First-principles data

Formula, Space group, Functional, Result
rhombohedral calcium cobalt selenide (Ca₄CoSe₅), R3̄m, MACE-MPA-0 (machine-learned potential), polycrystalline shear modulus in the Voigt-Reuss-Hill approximation 32.35 GPa; E_Hill 78.96 GPa; single-crystal elastic constant C11 86.43 GPa; single-crystal elastic constant C12 27.05 GPa; single-crystal elastic constant C13 28.36 GPa; single-crystal elastic constant C33 83.12 GPa
rhombohedral GaAl₃P₃Bi, R3m, DFT (LDA), polycrystalline shear modulus in the Voigt-Reuss-Hill approximation 42.10 GPa; E_Hill 106.3 GPa; single-crystal elastic constant C11 138.8 GPa; single-crystal elastic constant C12 46.26 GPa; single-crystal elastic constant C13 39.53 GPa